* Pd<sub>2</sub>Sn in #189: DFT (PBEsol) bulk modulus 156 GPa
* HfNbAg<sub>2</sub>Ge<sub>4</sub> in #74: HSE06 hybrid DFT (remark: doubtful: it includes the strain energy of another functional's geometry) E<sub>form</sub> -0.2 eV per atom
* BeCdSn<sub>2</sub>As<sub>4</sub> in #82: r2SCAN+rVV10 harmonic average of the effective mass of holes over crystal directions 0.096 m_e
* K<sub>4</sub>CdCl<sub>6</sub> in #167, neutral V<sub>Cl</sub>, 44-atom cell: DFT (PBEsol) net spin magnetization integrated over the cell 1 μ_B, maximum site-projected spin moment 0.258 μ_B